Calculations on an M-phase (P21/c) HfO2 (-111) film with 6 layers of metal ions and vacuum on both sides (2 H2O adsorbed on each face and 2 Al for Hf with 1 V_O, all per 44 Å² cell, dopants in the first cation plane at a face) with one-shot HSE06 on r2SCAN+rVV10 orbitals and geometries (remark: the same calculation in r2SCAN+rVV10 missed its lab check; includes a lasting rearrangement of the host) yield an E_seg (referenced to the film center, negative if favorable) of -1.091 eV per Al.